## ZrNbSi₂ [P2₁/m]
DFT-LDA results
DOS near EF (about ±0.2 eV): 0.482 states/eV per atom

## Cr₂MoFe [Fm-3m], at the lattice parameters of V₂MoFe
r²SCAN-L results
DOS near EF (about ±0.2 eV): 1.133 states/eV per atom
spin polarisation in the vicinity of the Fermi level: 45.25 %
largest atomic spin magnetic moment: 1.097 μB

## ZnBiTe [Pmn2₁]
r²SCAN+rVV10 results
remark: doubtful
DOS near EF (about ±0.2 eV): 0.340 states/eV per atom

## WSi₂C₃ [P3m1]
WC results
DOS near EF (about ±0.2 eV): 0.262 states/eV per atom